Simulation summary

BEEF-vdW gives Rh2O3(II)-type Fe2O3 (Pbcn, No. 60) a density of states within about 0.4 eV of the Fermi level of 1.260 states/eV per atom, a spin polarisation near the Fermi level of -22.34 % and a largest spin moment on one atom of 3.463 μB. In the lab, Fe2O3 (α, corundum, R-3c) shows an ordered moment of 5 μB (for Fe).